* m-zirconium(IV) oxide, Al–La defect pair (Al_Zr–La_Zr), q = -1, S = 1/2, approximately C1 symmetry: PBEsol on HSE06 geometries (remark: this charge is never the stable one) total aluminum spin population 0.00 electrons, total lanthanum spin population 0.02 electrons, total oxygen spin population 1.00 electrons, total zirconium spin population -0.01 electrons
* alpha-aluminum(III) oxide [R-3c], Ge–Ge defect pair (Ge_Al–Ge_Al), q = +1, S = 1/2, approximately C3 symmetry: PBEsol on HSE06 geometries (remark: this charge is never the stable one) total aluminum spin population 0.03 electrons, total germanium spin population 0.38 electrons, total oxygen spin population 0.60 electrons